compound, space group, case, method, remark, result
single Pd atom on suspended single-layer 1H-MoSe2 with one V_Se in the top face, -, "as adsorbed, incident from above, supercell with 80 atoms in the sheet", r2SCAN+rVV10, -, highest filled level relative to the vacuum (on the atom's side) -5.49 eV; lowest empty level relative to the vacuum (on the atom's side) -4.16 eV
a-In-Zn-O (cation ratio In:Zn = 1:3), -, "Zn atom (bonded to 4 O; 3.84 Å from the defect) at an O vacancy (charge 0; the missing O was bonded to 2 In and 2 Zn; nearest metals Zn at 1.6 Å, In at 2.0 Å, Zn at 2.2 Å, In at 2.6 Å and Zn at 2.7 Å)", LAK on r2SCAN geometries, such values missed their lab check; a learned potential made the glass; it may ionize in a larger cell, quadrupole coupling C_Q of ⁶⁷Zn 15.4 MHz
pristine Cu(111), -, "reaction PhPO3H2 → C6H6O3P* + H* (by C-H scission; PhPO3H2 = phenylphosphonic acid), 10 Pa gas pressure, 0.88 nm² cell", transition-state theory on optB88-vdW//r2SCAN+rVV10, r2SCAN+rVV10 missed its lab check on sticking probabilities; with estimated vibrations, log10 of the rate constant of the reaction from the adsorbed state in s⁻¹ (250 °C) -4.5
substitutional Sb at a top-layer Al site of the Al-terminated Al3Ti(110) surface, -, -, rev-vdW-DF2, -, height of Sb above the clean surface's top atoms 0.26 Å; displacement of Sb from the lattice site 0.26 Å; distance from Sb to the nearest Al 2.83 Å; distance from Sb to the nearest Ti 2.95 Å; Bader charge of Sb -1.16 e; largest displacement of a host atom 0.13 Å
pristine Ru(0001), -, "reaction Ru(tmm)(CO)3 → Ru(tmm)(CO)2* + CO* (Ru(tmm)(CO)3 = tricarbonyl(trimethylenemethane)ruthenium) at a full inhibitor layer of pivalic acid (bound by tBuCOOH → C5H9O2* + ½ H2; 3.8 per nm²), less one molecule per cell,, slab cell with a surface area of 1.57 nm²", rev-vdW-DF2//r2SCAN+rVV10, "not checked against measurements; the inhibitors move aside, over an unknown barrier; the top may be a constrained point on the way into the layer", "transition-state energy (relative to the separated reactants) 0.29 eV; shift of the transition-state energy by the inhibitor (inhibited less uninhibited surface, each at its best site) 3.63 eV"
MgO, Fm-3m, interstitial Mn, DD-RSH-CAM, a lower state may be missing; the guest may have taken a host atom's site; this method missed its lab check, highest stable charge 4 e
amorphous Ta2O5 film surface with an areal OH density of 4.7/nm², -, "tricarbonyl(trimethylenemethane)ruthenium adsorbed on a full inhibitor layer of bis(dimethylamino)dimethylsilane (bound by SiMe2(NMe2)2 + H* → SiC4H12N* + C2H7N; 3.1 per nm²), slab cell with a surface area of 1.27 nm²", transition-state theory on optB88-vdW//r2SCAN+rVV10, not checked against measurements; one patch of a glass that a learned potential made; the slab has a lower form; with estimated vibrations, log10 of the rate constant of molecular desorption in s⁻¹ (150 °C) 12.0
"Si0.5Ge0.5(100), with OH on each dimer's Si and H on its Ge, on alternate sides of the row", -, "recoil ejection of OH from the surface, entire OH fragment knocked perpendicularly away from the surface, initially held by 1 O–Si bond with its O atom 0.57 Å lower than the highest atom, lateral cell area 1.22 nm², 0 K", r2SCAN+rVV10 on r2SCAN geometries, not checked against measurements, frozen-atom removal energy (to take neutral OH far away with every atom frozen) 4.78 eV
"SiH4 adsorbed on bare Si(100), with buckled dimers (p(2×2))", -, "coverage 0.85 per nm², reacted: split into SiH3 (on Si) and H (on Si), 1 Si-H bond opened", r2SCAN+rVV10, this method missed its lab check; other products may be lower, reactive adsorption energy from the gas (negative if exothermic) -1.98 eV
amorphous In-Ga-Zn oxide (In:Ga:Zn = 2:2:1), -, "O atom (neighbours Ga at 1.95 Å (which has 5 O), Zn at 2.09 Å (5 O), In at 2.11 Å (5 O), In at 2.15 Å (6 O)), defect-free, quenched sample 6", r2SCAN ΔSCF, not checked against measurements; a learned potential made the glass, core-level O 1s binding-energy shift (relative to its element's mean in the defect-free film) -0.11 eV
interstitial H near SiO2 on polar GaN faces, -, "in GaN, 4.8 Å from interface 2 on its N face (000-1) facing SiO2, relaxed with 1 N bond(s) at charge +1 and 3 Ga bond(s) at charge -1", HISS, one site in one model; the same calculation in HSE06 missed its lab check, effective correlation energy U (charge 0) -2.05 eV
Ba3Cd2As4, "C2/m, #12", r2SCAN-optimized geometry with lattice parameters b < c < a, LAK + Boltzmann transport with a constant mean free path, "not checked against measurements; without dispersion, so weakly bound layers or chains may lie too far apart; its Fermi surface is small, so slight doping could change this greatly; it has a gap, or nearly one, in some functional, so may be no metal", "transverse orbital magnetoresistance Δρ/ρ (averaged over three axes, with field times mean free path at 100 T nm) 4.8 %; transverse orbital magnetoresistance Δρ/ρ (averaged over three axes, with field times mean free path at 1000 T nm) 180 %; longitudinal orbital magnetoresistance Δρ/ρ (averaged over three axes, with field times mean free path at 100 T nm) 1.5 %; longitudinal orbital magnetoresistance Δρ/ρ (averaged over three axes, with field times mean free path at 1000 T nm) 9.5 %"
amorphous In-Ga-Zn oxide (In:Ga:Zn = 3:2:1), -, "O atom (bonded to 1 In and 2 Ga; 3.66 Å from the defect) at an O vacancy (charge 0; the missing O was bonded to 2 In and 1 Ga; nearest metals In at 1.8 Å, In at 2.3 Å, Ga at 2.6 Å, Ga at 3.0 Å and Ga at 3.3 Å)", r²SCAN, such values missed their lab check; a learned potential made the glass; it may ionize in a larger cell, quadrupole coupling C_Q of ¹⁷O 4.93 MHz; field-gradient asymmetry η 0.69
bare Mo(110), -, "ordered monolayer of the alkyne C8H6 (R-C≡CH → RCC* + ½ H2, R = phenyl), 3.58 molecules per nm², 1 per cell", optB88-vdW on rev-vdW-DF2 geometries, not checked against measurements; noisy by about 0.05 eV, work function of the uncoated surface 4.85 eV
"RhAl (CsCl prototype), Σ3 (111)[1-10] symmetric tilt grain boundary, Ti on Rh site", -, 1 solute atom per 0.61 nm², r²SCAN, not checked against measurements; the fracture surfaces are metastable, Rice-Wang change in the work of separation per solute atom (negative if embrittling) (solute at its most stable site on either fracture surface) -0.92 eV; change in the work of separation per area (solute at its most stable site on either fracture surface) -0.24 J/m²; free-surface segregation energy from a substitutional site in bulk RhAl (negative if bound) (solute at its most stable site on either fracture surface) -2.11 eV
gaseous MnO3, -, name: manganese trioxide, PBE0-D3(BJ)//ωB97X-D3(BJ), the double hybrid and the other functionals disagree, vertical ionization energy 12.31 eV